DFT results

* SrFeCr2O8 (P-3m1, trigonal): DFT-HSE06 calculated energy gap 0.00 eV
* Pd8In (I4/mmm, tetragonal): MS-B86bl calculated energy gap 0.00 eV
* Ta3NbW2Co2 (Pmm2), on the lattice of Ta3NbW2Ru2: DFT-PBEsol calculated energy gap 0.00 eV
* hcp Ni (P63/mmc): DFT (LDA) calculated energy gap 0.00 eV; vs experiment: Ni (Fm-3m): band gap = 0 eV (a metal, no gap)